Computed values

With rev-vdW-DF2//r²SCAN+rVV10, we obtain for the reaction La* + F* + HBr(g) → LaBr* + HF(g) at a top La atom (originally bonded to 9 F) on (0001) LaF3 (1.33 nm² surface cell) (remark: not checked against measurements) a ΔE of ligand uptake of -0.14 eV.
With r²SCAN, we obtain for the C-N pair (interstitial C and interstitial N) in cubic Ir (iridium) (space group Fm-3m) (108-site supercell, C–N distance 2.16 Å, 3 shared host neighbors, C coordinated by 6 Ir and N by 4 Ir) a relaxation volume change ΔV_rel on pairing of 0.3 Å3, a maximum displacement d_max of the host atoms of 0.38 Å, a Bader charge on C of -0.54 e, a minimum C-Ir distance of 1.95 Å, a Bader charge on N of -0.82 e and a minimum N-Ir distance of 1.84 Å.
Calculations on a Ga atom (neighbours O at 1.80, 1.81 and 1.85 Å; nearest metal In at 2.99 Å; 2.04 Å from the defect) at an O vacancy (charge +1; the missing O was bonded to 3 In and 1 Ga; nearest metals In at 1.8 Å, Ga at 2.0 Å, In at 2.5 Å, In at 2.6 Å and Zn at 3.2 Å) in a-InGaZnO4 at a low density of 5.53 g/cm³ with r²SCAN (remark: a learned potential made the glass; this form is never the stable one in HSE06) yield a s-projected atomic spin population (PAW sphere) of 0.033 electrons, a n_p↑ − n_p↓ within the atomic PAW sphere of 0.059 electrons and a d contribution to the atomic spin moment inside the PAW sphere of 0.015 electrons.
Calculations on an O atom (bonded to 4 In; 2.68 Å from the defect) at an O vacancy holding one H (charge +1; as H on metal; the missing O was bonded to 3 In; nearest metals In at 2.0 Å, In at 2.1 Å, In at 2.8 Å, In at 3.3 Å and In at 3.7 Å) in amorphous In-Zn oxide (In:Zn = 2:1) with HSE06 on r²SCAN geometries (remark: such values missed their lab check; a learned potential made the glass) yield an electric quadrupole coupling constant C_Q of the O-17 nucleus of 1.92 MHz.
Calculations on the (10-10) facet of hexagonal Pd2Si (dipalladium silicide) (space group P-62m) (outer planes as cut: Pd/Si/Pd/Pd at depths of 0.0/0.4/0.7/1.9 Å) with optB88-vdW//rev-vdW-DF2 (remark: not checked against measurements) yield a surface energy σ of 1.85 J m-2.
With r²SCAN, we obtain for an O vacancy holding one H (charge 0; as H on metal; the missing O was bonded to 4 In; nearest metals In at 1.9 Å, In at 2.0 Å, In at 2.4 Å, In at 3.8 Å and In at 3.8 Å) in amorphous oxide of In and Ga in the atomic ratio 3:1 (remark: not checked against measurements; a learned potential made the glass; it may ionize in a larger cell; this form is never the stable one in HSE06) an rms EPR linewidth ΔB_rms (whole pattern, In, Ga and H hyperfine structure) of 408.7 mT, an rms EPR linewidth ΔB_rms (whole pattern, In, Ga and H hyperfine structure, top-contributing nucleus left out) of 64.0 mT and a spin participation ratio (as a fraction of a cell of about 180 atoms) of 0.061.
With DD-RSH-CAM, we obtain for an interstitial nickel atom (Ni_i) in monoclinic B4C (tetraboron carbide) (space group Cm) (remark: a lower state may be missing; this method missed its lab check on levels) a free-to-bound emission linewidth at 300 K (hole capture in charge state 0) of 0.41 eV.
With HSE, we obtain for Sb on S's site in free-standing monolayer 1T-HfS2 (remark: such values missed their lab check) an acceptor level (0/−) above E_v of 1.46 eV, an acceptor level (0/−) below E_c of 0.73 eV and an ε(0/-1) vs. vacuum of -5.60 eV.
Calculations on the reaction Si-N + H2O → Si-OH + H-N of one molecule with one Si-N bond in a-SiBCN (8 at.% H, Si28B24N54C8H10 supercell) (at one 1.74 Å bond picked as typical, with the attacked Si bonded to 4 N, and the leaving N to 1 B and 2 Si at angles of 116° and 121° to the bond, before the molecule comes) with r²SCAN+rVV10 (remark: the glass is a bond-switching model) yield an atoms-in-molecules (AIM) charge on the Si undergoing attack of 3.10 e and a Bader charge on the leaving N atom of -2.31 e.
Calculations on silicon on the hafnium site (Si_Hf) in monoclinic HfZrO4 (hafnium zirconate) (space group Pc) (polar orthorhombic phase, Hf and Zr in alternate (001) planes, charge 0, C1 symmetry, local vibrational mode: the 2nd highest of 3) with r²SCAN (remark: the structure may be metastable in r2SCAN) yield a squared amplitude of the normalised mass-weighted eigenvector on one O atom at a distance of 1.63 Å from the defect Si of 0.45, a KE(defect Si)/KE(mode) of 0.37 and a squared amplitude of the normalised mass-weighted eigenvector on one O atom at a distance of 1.64 Å from the defect Si of 0.12.
Calculations on a single Mo adatom on bare α-MoO3(010) (unreacted with the surface) with rev-vdW-DF2 (remark: the same calculation in r2SCAN+rVV10 missed its lab check) yield a binding energy relative to the free atom (positive = bound) of 5.43 eV.
Calculations on an O atom (in CO; bonded to C, and to 2 Mo of the surface) of the adsorbed product of the step Ru(dmbd)(CO)3 → Ru(dmbd)(CO)2* + CO* (dmbd = 2,3-dimethylbutadiene) on clean Mo(110) surface (coverage = 0.89/nm2) with r²SCAN+rVV10 (remark: the product may have lower forms) yield an interatomic distance between bonded O and C atoms of 1.28 Å, a length of the shortest bond from oxygen to surface molybdenum of 2.30 Å, a maximum O–Mo bond distance to the substrate of 2.32 Å and a vertical distance above the highest heavy atom of the adsorbate-free surface of 1.9 Å.